Formula	Symmetry	Functional	Remark	Formation energy from the elements [eV per atom]
InGaAsBi	#160	PET-OMAD-S (machine-learned potential)	-	-0.1
Zr8N5	#115	DFT-LDA	doubtful: it includes the strain energy of another functional's geometry	-1.7
Na2PdF6	Fm-3m	SevenNet-0+D3(BJ) (machine-learned potential)	-	-1.9
BST 50/50 (BaSrTi2O6)	#225	LAK	doubtful: it includes the strain energy of another functional's geometry	-3.5
CaPI	Fmmm	DFT (PBE)	-	-0.8
Na2MnSnO4	Pmn21	PBE+U	-	-2.0
barium ferroniobate (Ba2FeNbO6)	#38	DFT (PBE)	-	-2.5
CoPtCu2	Pmmm	revPBE	doubtful: it includes the strain energy of another functional's geometry	0.1